Calculated properties

| compound | case | method | remark | harmonic wavenumber (intensity-weighted mean) [cm-1] |
|---|---|---|---|---|
| SiO₂ (amorphous, surface OH: 4.1 nm⁻²) | band of the bend of OH bonded to Si (mixed with the Si-O stretch of OH bonded to Si; motion of the slab's own bonds; the 3rd highest in wavenumber of 3 such; 2 modes per cell) at the reacting site before the step O-H* + SiMe3(NC4H8) → O-SiMe2(NC4H8)* + CH4, cell area 1.5 nm² | r2SCAN+rVV10 | such values missed their lab check in r2SCAN+rVV10; one small patch, and a learned potential made the glass | 862 |